Simulation summary

Calculations on the (10-10) surface of AgF3 (P6122) with r²SCAN yield an ionization potential of 9.6 eV. With r²SCAN, we obtain for hexagonal Ti₃CdB₄ (P6̄m2, no. 187) a magnetization M of 0.0 Bohr magnetons per atom. Calculations on BaPdAs2 (Cmmm) with r²SCAN yield a theoretical density of 6.61 g/cm³, a cohesive energy of 3.84 eV/atom and a density of states at the Fermi energy of 0.36 per eV per atom. With r²SCAN, we obtain for the (100) surface of Na4Li7Cu3SnTe9 (C2221) an electron work function of 4.8 eV.